Calculated properties

With r2SCAN+rVV10, we obtain for the etch step (*N)3SiF + HF(g) + NH3(g) → (*N)2SiF2 + *NH + NH3(g) (HF breaking the Si-N back bond, with NH3 as the proton's relay) on amorphous Si<sub>3</sub>N<sub>4</sub> surface terminated with 4.3 NH<sub>2</sub> and 4.3 NH per nm² (at the Si that starts bonded to F at 1.60, N at 1.73, N at 1.76 and N at 1.78 Å, whose 1.73 Å bond breaks, 1.16 nm² cell) (remark: one patch of a glass that a learned potential made; one site of one small amorphous model; the surface is metastable, as it has a lower form) a ΔE<sub>ZPE</sub> (coadsorption of both molecules, before reaction) of 0.15 eV.
With PBEsol on HSE06 geometries, we obtain for the B–B complex (B<sub>Si</sub>–B<sub>Si</sub>) in alpha-quartz SiO<sub>2</sub> [#154] (charge -1, spin 1/2, about C1 symmetry, nucleus: Si with 4 O at 1.60 to 1.63 Å, 3.81 Å from the atom with the most spin) a ∫(ρ↑ − ρ↓) dV over the atom's Voronoi cell of 0.002 electrons.
Calculations on an isolated neutral H–Ca atom pair (lowest electronic state found, head-on collision, by centre-of-mass energy) with scalar-relativistic LDA (remark: not checked against measurements) yield a turning-point distance for a collision energy of 1000 eV of 0.1343 Å and a turning-point distance for a collision energy of 3000 eV of 0.0637 Å.
With rev-vdW-DF2, we obtain for the hexagonal MoSi<sub>2</sub>(10-11) surface reaction NH<sub>3</sub>(ad) + F(ad) → NH<sub>2</sub>(ad) + HF(ad) (Si termination) (remark: this method missed its lab check) an activation energy relative to the separately adsorbed reactants of 1.22 eV.
Calculations on the N interstitial (N<sub>i</sub>) in ferroelectric LiNbO<sub>3</sub> [#161] (in the growth that favours it most, with chemical potentials relative to the elements of -1.03 eV for N) with r2SCAN with HSE06 band edges (remark: a lower state may be missing; not checked against measurements) yield an energy of formation for net charge +4 with the electron chemical potential at the VBM of -4.54 eV, an energy of formation for net charge +2 with the electron chemical potential at the VBM of 0.05 eV, an energy of formation for net charge +1 with the electron chemical potential at the VBM of 2.68 eV, an energy of formation for net charge 0 with the electron chemical potential at the VBM of 5.13 eV, an energy of formation for net charge -1 with the electron chemical potential at the VBM of 8.34 eV and an energy of formation for net charge -2 with the electron chemical potential at the VBM of 12.86 eV.
Calculations on oxygen vacancy in amorphous In–Ga–O (In:Ga = 1:5) (180-atom sample no. 3) with HISS + transition-state theory with r2SCAN prefactors (remark: a learned potential made the glass; not checked against measurements; corrected for the glass's own relaxation) yield a log₁₀(D / cm² s⁻¹) at 100 °C for E<sub>F</sub> = E<sub>CBM</sub>, including trapping at q = 0 of -34.1, a log₁₀(D / cm² s⁻¹) at 200 °C for E<sub>F</sub> = E<sub>CBM</sub>, including trapping at q = 0 of -27.1, a log₁₀(D / cm² s⁻¹) at 300 °C for E<sub>F</sub> = E<sub>CBM</sub>, including trapping at q = 0 of -22.5 and a log₁₀(D / cm² s⁻¹) at 400 °C for E<sub>F</sub> = E<sub>CBM</sub>, including trapping at q = 0 of -19.2.
With rev-vdW-DF2, we obtain for AlCpI adsorbed on Al/Rh-terminated RhAl(110) (remark: some starts fell apart, so it may be short-lived) an internal Al-I bond length of the adsorbate of 2.53 Å.
With rev-vdW-DF2, we obtain for N2H4 adsorbed on Mo(110) precovered with 7.1 F per nm² (1.12 nm² cell) (remark: the layer rearranges into a higher form than its reference, and a lower one may exist) a minimum bond length from adsorbed-species nitrogen to surface molybdenum of 2.27 Å, an internal N-H bond length of the adsorbate of 1.03 Å and a d(N–N) in the adsorbate of 1.47 Å.
With r²SCAN, we obtain for Chevrel phase LiMo<sub>6</sub>S<sub>8</sub> (r2SCAN structure) a mean Fermi velocity v<sub>F</sub> of 2.23 ×10⁵ m/s.
With DD-PBE0 on HSE06 geometries, we obtain for a native N interstitial (N<sub>i</sub>) in wurtzite GaN [#186] (charge +1, spin 1, about Cs symmetry, nucleus: Ga with 4 N at 1.92 to 1.95 Å, 4.56 Å from the atom with the most spin, mean of 2 alike) (remark: the isotropic part lacks core polarization) an isotropic hyperfine parameter a(⁶⁹Ga) of 6.07 MHz and a ⁶⁹Ga anisotropic hyperfine parameter b (A∥ = a + 2b) of 0.93 MHz.
With r2SCAN+rVV10//rev-vdW-DF2, we obtain for PF<sub>3</sub> adsorbed on the Al-terminated RuAl(100) surface precovered with 7.4 Al atoms/nm² (1.07 nm² cell) (remark: the same calculation in rev-vdW-DF2 missed its lab check on clean surfaces) a binding energy to the surface (negative if bound) of -0.79 eV.
Calculations on an O atom (in C2H3O2; bonded to C; accepting 3 H bonds from O) of reacted acetic acid (split into C2H3O2 (on Hf) and H (on O)) on hydroxylated m-HfO<sub>2</sub>(-111) termination (per nm²: 2.3 terminal OH, 2.3 μ-OH, 2.3 H<sub>2</sub>O) (coverage 0.76 per nm²) with r2SCAN+rVV10 (remark: other products may be lower) yield an O–C bond length of 1.26 Å, a closest H···acceptor contact distance in hydrogen bonds received from O–H groups of 1.63 Å and a z coordinate relative to the highest non-hydrogen atom of the slab without adsorbate of 1.1 Å.